Simulation summary

BAs (space group No. 216), sheared along [11-2] on (111) with all other stress components relaxed to a constant 2 GPa hydrostatic tension, stress and strain in excess of their hydrostatic values
functional: GGA-PBEsol
true shear stress (at 1.4% shear strain): 1.56 GPa
true shear stress (at 3.5% shear strain): 3.80 GPa
true shear stress (at 7% shear strain): 7.22 GPa
true shear stress (at 10.5% shear strain): 10.1 GPa
true shear stress (at 14% shear strain): 12.4 GPa
true shear stress (at 17.5% shear strain): 14.1 GPa

clean (110) surface of GaP, etch step *Ga + *PH2 + HCl(g) → *Ga-Cl + PH3(g) (HCl turning PH2 into PH3; once the site has reacted with 2 HCl), surface unit cell of 1.25 nm²
functional: RPBE//r²SCAN+rVV10
remark: not checked against measurements; a better way to the gas may need less
desorption energy of the gaseous product: 0.03 eV

reaction Ti(N(CH3)2)2Cl2* → Ti(N(CH3)2)Cl2* + N(CH3)2* on Si-terminated C54-TiSi2(111) precovered with 7.3 CH3 per nm², 1.36 nm² surface supercell
functional: r²SCAN+rVV10//rev-vdW-DF2
remark: the same calculation in rev-vdW-DF2 missed its lab check on clean surfaces' barriers; the layer has a lower arrangement that the search missed; the surface itself rearranges; counts from the reactant's rearranged layer; the top may be too high, as its layer is in a higher form than the reactant's; may include a further rebuilding of the surface; a lower path, on which other bonds change too, may exist; it binds differently on the clean surface
energy of the transition state less that on the clean surface, both relative to the gas: 4.40 eV

near-surface outward diffusion of atomic S in the Si-terminated NbSi2(10-12) slab, 1.0 × 10¹⁴ S atoms/cm², migration from the most favorable site 2.15–4.3 Å deep to the most favorable one no deeper than 2.15 Å
functional: BEEF-vdW on rescaled rev-vdW-DF2 geometries
remark: not checked against measurements; metastable, as a structure with a displaced host atom lies over 1 eV lower; the saddle leads to a state with a displaced host atom; not the effective barrier, as the route passes a lower minimum that would trap the atom
energy of the saddle point relative to the starting site (without zero-point energy): 0.14 eV

In-Ga-O in the amorphous phase (In:Ga at. ratio 1:5), Ga atom (bonded to 6 O; to 5 O without the defect; 3.58 Å from the defect) at interstitial H (charge -1; as a hydroxyl; nearest metals Ga at 2.3 Å, Ga at 2.5 Å, Ga at 2.6 Å, Ga at 2.7 Å and Ga at 2.7 Å)
functional: HSE06 on r²SCAN geometries
remark: such values missed their lab check; a learned potential made the glass; metals trap two of the electrons, and in HSE06 such forms are almost never as stable as charge +1; includes a lasting rearrangement of the glass
quadrupole coupling C_Q of ⁷¹Ga: -10.4 MHz

wurtzite GaN (space group No. 186), cadmium–sulfur defect pair (Cd_Ga–S_N), ground-state structure at each charge state q
functional: HSE
remark: not checked against measurements
lowest principal value of the elastic dipole (positive if it expands the crystal) (charge +1, Fermi level at the valence band top): 22.6 eV
middle principal value of the elastic dipole (positive if it expands the crystal) (charge +1, Fermi level at the valence band top): 25.3 eV
highest principal value of the elastic dipole (positive if it expands the crystal) (charge +1, Fermi level at the valence band top): 28.1 eV

clean a-Al2O3 slab, surface Al atom (bonded to 4 O; 2.4 Å below the adsorbate-free surface's top heavy atom) beside reacted ZrCl4 (split into Cl3Zr (on Al and O) and Cl (on Al)), 0.90 nm⁻² coverage
functional: r²SCAN ΔSCF on r²SCAN+rVV10 geometries
remark: its lab check passed, but had no case like this; one small patch, and a learned potential made the glass; its calibration, in a metal, may not carry over; other products may be lower
core-level Al 2p3/2 binding energy (from the vacuum level of the adsorbate-free surface, calibrated to one measured line): 80.43 eV

amorphous indium gallium zinc oxide with an atomic ratio of In:Ga:Zn = 2:1:3, Zn atom (neighbours O at 1.95, 1.96 and 2.00 Å; H at 1.66 Å; nearest metal Zn at 2.76 Å; 1.66 Å from the defect) at an O vacancy holding one H (charge +1; as H on metal; the missing O was bonded to 1 Ga and 3 Zn; nearest metals Zn at 1.8 Å, Zn at 2.0 Å, Zn at 2.3 Å, Ga at 2.9 Å and Zn at 3.4 Å)
functional: r²SCAN
remark: such values missed their lab check; a learned potential made the glass
quadrupole coupling C_Q of ⁶⁷Zn: 9.1 MHz
field-gradient asymmetry η: 0.68

bare tetragonal SrTiO3(001), SrO-ended, ordered monolayer of the phosphonic acid C4H11O3P (R-PO(OH)2 → RPO3H* + H*, R = butyl, H* on a surface anion), areal density 4.95 nm⁻², 3-molecule supercell
functional: BEEF-vdW on rev-vdW-DF2 geometries
remark: this kind of calculation missed its lab check; such changes were mostly too negative
change in work function on coating (the step in the vacuum level, with no band bending): 2.13 eV

amorphous indium gallium zinc oxide with an atomic ratio of In:Ga:Zn = 5:1:6, In atom (bonded to 5 O; 3.60 Å from the defect) at interstitial H (charge -1; as a hydroxyl; nearest metals Zn at 2.5 Å, Zn at 2.6 Å, Ga at 2.6 Å, Zn at 2.7 Å and Zn at 3.0 Å)
functional: r²SCAN
remark: not checked against measurements; a learned potential made the glass; it may ionize in a larger cell; metals trap two of the electrons, and in HSE06 such forms are almost never as stable as charge +1; includes a lasting rearrangement of the glass; without the cell's charged background, about 0.2 eV higher per unit of positive charge; with the core hole its sign may differ
initial-state In 1s binding-energy shift (relative to its element's mean in the defect-free film): -0.18 eV
initial-state In 1s binding-energy shift (relative to the same atom without the defect): 0.03 eV

GaP (F-43m) with Sn on 1.56% of the Ga sites (3.9×10²⁰ cm⁻³), periodic array of neutral dopants, at the undoped r2SCAN lattice, no spin-orbit coupling
functional: LAK on r²SCAN geometries
remark: not checked against measurements
shift of the valence band edge on doping (aligned at the host's cores): -0.019 eV
spectral weight kept by the valence band edge: 100 %
share of the valence band edge on Sn: 0.3 %
shift of the conduction band edge on doping (aligned at the host's cores): -0.047 eV
spectral weight kept by the conduction band edge: 95 %
share of the conduction band edge on Sn: 5.2 %

single-silanol-terminated (101) surface of α-cristobalite SiO2 with a hydroxyl density of 4.9 nm⁻², etch step (*NH)SiF2(CH3) + HF(g) → *NH2 + SiF3(CH3)(g) (HF breaking the last Si-N back bond), 1.63 nm² supercell
functional: RPBE//r²SCAN+rVV10
remark: r2SCAN+rVV10 missed its lab check on barriers
activation barrier (from the adsorbed state): 0.61 eV
transition-state energy (relative to the separated reactants): 0.39 eV
reverse barrier (from the adsorbed products): 1.19 eV
overall barrier (largest rise from any state to a later one, desorption included): 0.61 eV

bulk solid phase of GaF3 (space group R-3c), etch reaction GaF3(s) + 3 Htfac(g) → Ga(tfac)3(g) + 3 HF(g) (tfac = trifluoroacetylacetonate)
functional: HSE06-D3(BJ)//r²SCAN+rVV10
remark: only r2SCAN+rVV10 has a lab check's verdict
overall reaction energy per atom removed: 1.26 eV

surface step Si2H6* → SiH3SiH2* + H* on the Ni termination of δ-Ni2Si(100) (cell axes b < a < c) covered beforehand with 2.9 CH2CHCH2 per nm², 1.05 nm² surface supercell
functional: harmonic transition-state theory on RPBE//rev-vdW-DF2
remark: the layer rearranges into a higher form than its reference, and a lower one may exist; it may split as it lands
log10 of the forward rate constant in s⁻¹ (200 °C): 13.0
log10 of the forward rate constant in s⁻¹ (300 °C): 13.1
log10 of the forward rate constant in s⁻¹ (400 °C): 13.1

bare 4H-SiC(11-20), surface Si atom (bonded to 3 C, and to Br of the adsorbate; level with the adsorbate-free surface's top heavy atom) beside reacted HBr (split into Br (on Si) and H (on C)), coverage 0.93 per nm²
functional: r²SCAN ΔSCF on r²SCAN+rVV10 geometries
remark: its lab check passed, but had no case like this; other products may be lower
core-level Si 2p3/2 binding energy (from the vacuum level of the adsorbate-free surface, calibrated to one measured line): 105.56 eV
core-level Si 2p3/2 binding-energy shift (relative to the substrate's own line): 0.02 eV
initial-state part of the Si 2p3/2 shift (relative to the substrate's own line): -0.11 eV
final-state (screening) part of the Si 2p3/2 shift (relative to the substrate's own line): 0.13 eV

IrAl (space group No. 221), iridium vacancy hopping, diffusion of the material's own atoms
functional: RPBE on r²SCAN geometries
remark: not checked against measurements; activation energies built on it missed their lab check
migration barrier (in all three dimensions): 4.54 eV

non-polar orthorhombic (Pbcn) HfO2 with La on 12.5% of the cation sites and compensating vacancies on 3.12% of the O sites, with the dopants filling adjacent cation planes in turn, normal to the polar phase's c axis, stress-free, Hf28La4O62 cell
functional: r²SCAN+rVV10
volume per cation site: 36.50 Å³

Cu (space group No. 225), foreign Bi atom on the (111) crystal face, substitutional Bi in the topmost Cu layer at the base of a close-packed step (type B, triangular microfacet), Bi–Bi spacing 7.6 Å along the step, unreconstructed vicinal (332) with 11.7 Å terraces
functional: GGA-PBEsol
remark: converged only to about 0.04 eV
change in the work function from the clean surface's: 0.04 eV

wurtzite AlN, yttrium–nitrogen defect pair (Y_Al–N_i), charge +3, atom: N with 2 N at 1.26 to 1.41 Å, 1 Al at 1.88 Å and 1 Y at 2.74 Å, part of the defect
functional: r²SCAN
Bader charge of N (ground state): -0.41 e

amorphous As2Se3, one CH4 molecule, at one cell's bottleneck, centred 2.2 Å from the nearest atom of the undisturbed glass, closest contact H to As 2.57 Å
functional: rev-vdW-DF2 on r²SCAN+rVV10 geometries
remark: not checked against measurements; a learned potential made the glass; one of the path's saddles is unconfirmed, so the barrier may be too low; a lower path may be missing
barrier to permeation (highest point of the easiest path through the glass, relative to the free gas): 1.03 eV
barrier to diffusion (highest point of the easiest path through the glass, relative to the lowest site): 1.13 eV

clean Ti(0001), surface Ti atom (bonded to 9 Ti, and to 2 Cl of the adsorbate; 0.2 Å above the adsorbate-free surface's top heavy atom) beside reacted HfCl4 (split into Cl2Hf (on Ti) and 2 × Cl (on Ti)), 0.84 nm⁻² coverage
functional: r²SCAN+rVV10
remark: other products may be lower
shortest bond length Ti-Ti: 2.85 Å
longest bond length Ti-Ti: 3.11 Å
bond length Ti-Cl (to the adsorbate): 2.55 Å

clean Al(111), reaction AlMe3 → AlMe2* + Me* (dissociative adsorption), surface cell area 1.10 nm²
functional: transition-state theory on RPBE//r²SCAN+rVV10
remark: r2SCAN+rVV10 missed its lab check on barriers
log10 of the rate of crossing the barrier in s⁻¹ (from the gas at 1 Torr, per free site, 200 °C): -4.3
log10 of the rate of crossing the barrier in s⁻¹ (from the gas at 1 Torr, per free site, 300 °C): -3.5
log10 of the rate of crossing the barrier in s⁻¹ (from the gas at 1 Torr, per free site, 400 °C): -3.0

peracetic acid oxidation of the Si–H bond of the Si model cluster SiH(SiH3)(OH)–H in aqueous solution, stepwise oxidation mechanism, 3 additional explicit waters, etchant concentration 1 mol/L
functional: B3LYP-D4/C-PCM
remark: this method missed its lab check
Gibbs energy rise at 25 °C (between the two points that set ωB97M-V's barrier): 81.3 kJ/mol

In-Ga-O in the amorphous phase (In:Ga at. ratio 1:2), O atom (bonded to 1 In and 2 Ga; 3.27 Å from the defect) at interstitial H (charge -1; as H on metal; nearest metals Ga at 1.7 Å, In at 1.9 Å, Ga at 3.0 Å, Ga at 3.3 Å and In at 3.3 Å)
functional: HSE06 on r²SCAN geometries
remark: such values missed their lab check; a learned potential made the glass; usually not the lowest form at this charge
quadrupole coupling C_Q of ¹⁷O: 5.24 MHz

pristine (001) facet of m-HfO2, surface O atom (bonded to 2 Hf, and to Ta of the adsorbate; 0.1 Å above the adsorbate-free surface's top heavy atom) beside reacted Ta(NMe2)5 (split into C8H24N4Ta (on Hf and O) and C2H6N (on Hf)), 0.95 nm⁻² coverage
functional: r²SCAN ΔSCF on r²SCAN+rVV10 geometries
remark: its lab check passed, but had no case like this; the surface is metastable, as it has a lower form; includes a rearrangement of the slab; other products may be lower
core-level O 1s binding energy (from the vacuum level of the adsorbate-free surface, calibrated to one measured line): 536.06 eV
core-level O 1s binding-energy shift (relative to the substrate's own line): 0.01 eV
initial-state part of the O 1s shift (relative to the substrate's own line): 0.13 eV
final-state (screening) part of the O 1s shift (relative to the substrate's own line): -0.12 eV

RuF5* → RuF4* + F* step on RuAl(100) with Al termination and 11.2 F per nm² preadsorbed, 1.07 nm² surface supercell
functional: harmonic transition-state theory on optB88-vdW//rev-vdW-DF2
remark: the same calculation in rev-vdW-DF2 missed its lab check on clean surfaces' barriers; the surface itself rearranges; the layer rearranges into a higher form than its reference, and a lower one may exist; any barrier to entering the layer is left out
log10 of the reaction probability per collision from the gas (300 °C, if the layer doesn't block it): 0.0

bare Rh(111), ordered monolayer of the thiol C6H5F9S (R-SH → RS* + ½ H2, R = 1H,1H,2H,2H-perfluorohexyl), 2.3 molecules per nm², 1 per cell
functional: rev-vdW-DF2
remark: this kind of calculation missed its lab check; such tilts were far too large
tilt of the tails from the surface normal: 58 degrees

Sn–O bond cleavage by F⁻ in the tin silicate cluster model SnF3-OSi(OH)3 in aqueous solution, 3 extra explicit H2O, [etchant] = 1 M, incoming ligand coordinates to the metal first
functional: ωB97M-V/C-PCM//B3LYP-D4
remark: this method missed its lab check; includes the metal's uptake of water; the metal may hold too few waters; forms with a further bridge, which can be much lower, were left out
Gibbs energy of the reactant complex relative to the separated reactants (25 °C): -164.5 kJ/mol
Gibbs energy of the first transition state relative to the separated reactants (Sn-F forms and 2 H transfers, 25 °C): -108.0 kJ/mol
Gibbs energy of the first intermediate relative to the separated reactants (with the bond whole and a new group other than water on the metal, 25 °C): -187.9 kJ/mol
Gibbs energy of the second transition state relative to the separated reactants (H transfer, 25 °C): -152.8 kJ/mol
Gibbs energy of the second intermediate relative to the separated reactants (with the bond whole and a new group other than water on the metal, 25 °C): -166.5 kJ/mol
Gibbs energy of the product complex relative to the separated reactants (25 °C): -172.9 kJ/mol

Ru(0001) slab with an ordered (2×2) overlayer of O adatoms in threefold hcp positions (¼ monolayer), Si atom (bonded to 3 O and C) of intact adsorbed (3-aminopropyl)triethoxysilane, 0.57 nm⁻² coverage
functional: RPBE ΔSCF on r²SCAN+rVV10 geometries
remark: not checked against measurements
core-level Si 2p3/2 binding-energy shift (relative to Si bonded to 3 O and C in gaseous APTES, after adding the adsorbate-free surface's work function): 0.66 eV

wurtzite Al0.67Sc0.33N(0001) film sandwiched between Ti-terminated TiN(111) electrodes under short-circuit conditions, 8 cation planes thick, ordered alloy with zigzag chains of the rarer cation, rock-salt TiN strained to fit the film, single domain, with Al in place of the metal of the electrode's first plane at its top interface, polarized toward the top interface, planes counted from the interface that the polarization points away from
functional: r²SCAN+rVV10
remark: not checked against measurements; the electrode is strained by up to 5.6%
mean cation Bader charge in cation plane 7: 2.23 e
mean cation Bader charge in cation plane 8: 2.05 e

surface reaction SiH4* → SiH3* + H* over CoSi(100) (Co/Si termination) at an iPr-amd coverage of 1.3 per nm², 1.56 nm² cell, iPr-amd: N,N'-diisopropylacetamidinate
functional: rev-vdW-DF2
remark: not checked against measurements; it may split as it lands
reaction energy (each species adsorbed separately): -0.47 eV

N on Si's site with added H near the interface of HfO2 on Si(001), 1.8 Å into the Si from interface 1, the upper (001) face of Si against HfO2
functional: HSE
remark: one site in one model; includes a wider rearrangement of the stack; the passivant doesn't stay bonded at the defect; not checked against measurements
binding energy (positive if bound) relative to a free H atom (charge +1 before and after): 1.60 eV
binding energy (positive if bound) relative to a free H atom (charge -1 before and after): 1.67 eV